| compound | symmetry | functional | theoretical E_g^dir − E_g (optimally tuned hybrid) [eV] |
|---|---|---|---|
| tetragonal ordered Hg0.75Zn0.25S | #121 | an optimally tuned hybrid (PBE-based, with a spin-orbit correction) | 0.00 |
| monoclinic Zn2Al3Sb3Te2 | #5 | an optimally tuned hybrid (PBE-based, with a spin-orbit correction) | 0.13 |